Simulation summary

* 3C-carborundum [F-43m, cubic], +2% biaxial strain parallel to (001), zero out-of-plane strain: PBE+D3(BJ) energy relative to the unstrained cell 13.01 meV/atom, mean in-plane stress, positive in tension 9.733 GPa
* Cs3BiSbBr9 [P3m1], +2.25% shear strain between [11-20] and [1-100]: PET-MAD-S 1.6 (machine-learned potential) energy relative to the unstrained cell 0.329 meV/atom, shear stress 0.121 GPa
* MgTe3 [P-421m], -3% biaxial strain in the (001) plane: PET-MAD-S 1.6 (machine-learned potential) energy relative to the unstrained cell 17.60 meV/atom, mean in-plane stress, positive in tension -2.579 GPa
* AlBN<sub>2</sub> [R3m, rhombohedral], -0.5% (0001) biaxial strain: PBE energy relative to the unstrained cell 0.797 meV/atom, mean in-plane stress, positive in tension -2.849 GPa
* wurtzite AlN [P63mc], +1.12% shear strain between [1-100] and [0001]: WC energy relative to the unstrained cell 0.457 meV/atom, shear stress 1.240 GPa
* In₆AlGaS₈ [Amm2, #38], +1.2% biaxial strain in the (010) plane: r²SCAN energy relative to the unstrained cell 1.271 meV/atom, mean in-plane stress, positive in tension 0.681 GPa
* hexagonal Na3Sb [P63/mmc], +1.6% biaxial strain in the (0001) plane, other dimensions held: PBEsol energy relative to the unstrained cell 2.542 meV/atom, mean in-plane stress, positive in tension 0.889 GPa
* Ge3Si7 [R3m], -1% biaxial strain in the (0001) plane: PET-OMAD-S (machine-learned potential) energy relative to the unstrained cell 2.388 meV/atom, mean in-plane stress, positive in tension -1.860 GPa
* ZnSiO<sub>3</sub> (zinc metasilicate) [Imm2, orthorhombic], under uniaxial strain of +2.4% in the [100] direction, other dimensions fixed: rigid-ion Morse (force field) energy relative to the unstrained cell 5.482 meV/atom, uniaxial stress, positive in tension 7.716 GPa
* InGaSe3, sheet, -2% uniaxial strain in its plane, at right angles to a shortest lattice vector: PBE energy relative to the unstrained cell 2.394 meV/atom, uniaxial stress, positive in tension -1.349 N/m
* Co<sub>2</sub>Mo [Fd-3m, cubic], uniaxially strained by -0.75% along [001]: EAM (force field) energy relative to the unstrained cell 0.337 meV/atom, uniaxial stress, positive in tension -1.100 GPa
* GaInCdO<sub>4</sub> [Imma, orthorhombic], -2.25% (100) biaxial strain: SevenNet-0 (machine-learned potential) energy relative to the unstrained cell 9.662 meV/atom, mean in-plane stress, positive in tension -5.208 GPa
* BaTiO<sub>3</sub> (barium metatitanate) [Amm2, orthorhombic], uniaxially strained by +3% along [010]: AM05 energy relative to the unstrained cell 6.413 meV/atom, uniaxial stress, positive in tension 4.964 GPa
* SnSi<sub>2</sub>Ge<sub>3</sub> [Imm2, orthorhombic], -1.2% (001) biaxial strain: PBEsol energy relative to the unstrained cell 2.852 meV/atom, mean in-plane stress, positive in tension -1.574 GPa
* cubic perovskite caesium lead bromide, +0.75% (001) biaxial strain: PET-MAD-S 1.6 (machine-learned potential) energy relative to the unstrained cell 0.711 meV/atom, mean in-plane stress, positive in tension 0.364 GPa
* Bi<sub>2</sub>YO<sub>4</sub>Cl [P4/mmm, tetragonal], uniaxially strained by +0.75% along [001]: PBE energy relative to the unstrained cell 0.117 meV/atom, uniaxial stress, positive in tension 0.528 GPa